Simulation summary

TaHf₂Si₃C₆ [P3m1] by DFT (PBEsol) => cell volume per atom 12.6 Å3/atom
Sb₂STe₂ [R3m] by PBE+D3(BJ) => cell volume per atom 28.4 Å3/atom